Ga2Al3O8 (space group C2/m), (100) surface, 9.0 Å film by r²SCAN+D3(BJ) → calculated VBM–CBM gap 0.00 eV
AsCuGeS (space group R3m), P-for-As substitution (PAs), 25% P doping by HISS → density of electronic states g(E) within roughly 0.4 eV on either side of the Fermi level 0.006 states/eV per atom
BPt₂Sr (space group P3₂12), N-for-B substitution (NB), 1 out of 9 by r2SCAN → density of electronic states g(E) within roughly 0.4 eV on either side of the Fermi level 0.304 states/eV per atom
BaSSe₅Ta₂ (space group Cm) by optB88-vdW (remark: doubtful: it includes the strain energy of another functional's geometry) → E_mix (ref. BaTa₂S₆ and BaTa₂Se₆, both C2/m) 1.740 meV/atom
TiCuAl (space group I4mm), Zn substituting for Cu, 1 in 9 by MS-PBEl (remark: doubtful: it includes the strain energy of another functional's geometry) → energy of substitution 0.13 eV
(001) Ag₄As₂Ba surface (space group P4₂/mnm), 6.4-Å-thick slab by HISS (remark: doubtful: it includes the strain energy of another functional's geometry) → γ_surf 0.69 J/m²
Os₂Si₂U (space group C2/m), neutral vacant Os site (VOs), 30-atom supercell by r2SCAN → density of electronic states g(E) within roughly 0.4 eV on either side of the Fermi level 0.643 states/eV per atom, total spin moment ms of the cell 0.001 Bohr magnetons, highest spin moment of any atom 2.090 Bohr magnetons
HfNi₂Si₂ (space group I4/mmm), Cd-for-Hf substitution (CdHf), 1 out of 5 by PBEsol → energy of substitution 3.59 eV
AsP₁₂Sb₃ (space group R3m) by r²SCAN+D3(BJ) (remark: doubtful: it includes the strain energy of another functional's geometry) → E_mix (ref. AsP₃ and SbP₃, both R3m) 3.898 meV/atom
SnAl2O4 (space group Ama2), neutral Al vacancy, 42-atom cell, from the pure elements by rMS-RPBEl (remark: doubtful: it includes the strain energy of another functional's geometry) → formation energy 8.60 eV
Sr2PtH6 (space group Cmce) by vdW-DF-cx → calculated VBM–CBM gap 1.34 eV
(110) CoNb₂Rh surface (space group P4/mmm), 7.9-Å-thick slab by PBEsol → calculated VBM–CBM gap 0.00 eV
(001) AuO₃Ra₂ surface (space group Immm), 20.1-Å-thick slab by PBEsol (remark: doubtful) → γ_surf 0.50 J/m²
C₄NbSi₂W (space group P3m1) by HSE06 → calculated VBM–CBM gap 0.00 eV
Ca₂Ge₃InIr₄ (space group P4̄m2), As-for-Ge substitution (AsGe) (4-fold site), 6.67% As doping by PBEsol → density of electronic states g(E) within roughly 0.4 eV on either side of the Fermi level 0.414 states/eV per atom
Al₆CaPd₄ (space group P6̄m2), neutral vacant Al site (VAl) (12-fold site), 33-atom cell, chemical potentials of the pure elements by PET-OMAD-S (machine-learned potential) → formation energy 1.89 eV
InSiTe₃ (space group P3̄1m), Rh-for-Si substitution (RhSi), 1 out of 6 by rVV10 (remark: doubtful) → total spin moment ms of the cell 0.338 Bohr magnetons, highest spin moment of any atom 0.106 Bohr magnetons
S₃TeZn₄ (space group R3m), neutral vacant S site (VS) (site 5 of 6), 48-atom supercell by PBE0 → calculated widest band gap in the vicinity of the Fermi level 1.446 eV, calculated occupied-unoccupied gap 1.446 eV
delta-Al₃Ni₂, Cu-for-Ni substitution (CuNi), 1 out of 18 by r²SCAN+rVV10 → energy of substitution 0.78 eV
Hg₃SSe₇Zn₅ (space group Pm) by HSEsol → calculated widest band gap in the vicinity of the Fermi level 1.075 eV, calculated occupied-unoccupied gap 1.075 eV
cubic Br₆IrK₂, neutral vacant Br site (VBr), 36-atom supercell by r2SCAN → density of electronic states g(E) within roughly 0.4 eV on either side of the Fermi level 0.723 states/eV per atom
Cd₇MgSe₃Te₅ (space group Cm), As-for-Se substitution (AsSe) (site 1 of 2), 1 out of 6 by PBEsol → energy of substitution 1.90 eV
Ca₂NSbZn (space group P4/mmm) by r2SCAN → a-axis length 5.006 Å, unit-cell edge length c 4.027 Å
Ag₂BiPd₅ (space group C2/m) by HISS → density of electronic states g(E) within roughly 0.4 eV on either side of the Fermi level 0.262 states/eV per atom